Computed values

CF2 adsorbed on hydroxylated β-Ga2O3(010), with 5.8 terminal OH and 5.8 bridging OH per nm², coverage 0.73 per nm², intact by r2SCAN+rVV10 (remark: at best metastable, as a reacted form is lower in r2SCAN+rVV10; a bond of the surface opens) => sum of the net atomic Bader charges over the adsorbate 0.06 e, change in vacuum level on adsorption 0.00 eV
V_O + 2H near the interface of a-Al₂O₃ on bixbyite In₂O₃(001), 4.7 Å into the bixbyite In2O3 from interface 1 by HISS (remark: one site in one model; not checked against measurements) => total binding energy with respect to 2 isolated H atoms (positive = stable), with the charge state held at +2 5.11 eV, binding energy (positive if bound) relative to 2 free H atoms (Fermi level at the CBM of bixbyite In2O3) 4.72 eV
Rh [Fm3̄m, cubic], free-standing (110) nanofilm (thickness 0.4 nm), 3 atomic layers by r²SCAN (remark: not checked against measurements; magnetic here, unlike the bulk, perhaps spuriously) => energy per atom relative to the bulk crystal at 0 K 1.078 eV per atom, excess energy normalized by the nominal surface area at 0 K 2.53 J/m²
gas-phase electron-impact dissociative ionization AlCl₂(OSiH₃) + e⁻ → SiH₃O⁺ (rearranged) + AlCl₂ + 2e⁻ by CCSD(T)//ωB97X-D3(BJ) (remark: not checked against measurements) => thermochemical threshold at 0 K 11.96 eV
diamond cubic Si [Fd3̄m, cubic], Al_Si–Zn_Si complex, charge 0, spin 1/2, about Cs symmetry, nucleus: Si with 4 Si at 2.36 to 2.37 Å, 3.82 Å from the atom with the most spin, mean of 2 alike by HSE06 (remark: the cell is far too small for this state) => spin density integrated over the atom's Voronoi cell 0.019 electrons, PAW-sphere s spin population of the atom 0.001 electrons, p-orbital spin population in the atom's PAW sphere 0.009 electrons, d-orbital spin population in the atom's PAW sphere 0.001 electrons
bare MgO(100), reaction MgCl2(PMe3)2* + 2 H* (on O) → Mg vacancy holding 2 H + MgCl2(PMe3)2(g) at a top Mg atom (originally bonded to 5 O), 1.41 nm² cell by ωB97M-V//r2SCAN+rVV10 (remark: not checked against measurements; a state may be metastable) => desorption energy of the volatile etch product 2.89 eV
gas-phase reaction Al(Me-amd)(C2H5)2 → Al(C2H5)2 + Me-amd, Me-amd: N,N'-dimethylacetamidinate by a collision-limit estimate on r2SCAN-D4//PBE0-D3(BJ) with Lindemann falloff (remark: not checked against measurements) => common logarithm of an upper bound to k in s⁻¹ at 300 °C, N₂ bath gas at 100 Pa -22.9
isolated Be⁰–Ti⁰ atom pair, lowest electronic state found, relative to the separate atoms by scalar-relativistic ωB97M-V (remark: not checked against measurements) => interatomic potential energy U(r) at r = 0.3 Å 876.8 eV, interatomic potential energy U(r) at r = 0.35 Å 603.3 eV, interatomic potential energy U(r) at r = 0.4 Å 430.3 eV, interatomic potential energy U(r) at r = 0.45 Å 317.5 eV, interatomic potential energy U(r) at r = 0.5 Å 241.1 eV, interatomic potential energy U(r) at r = 0.6 Å 146.4 eV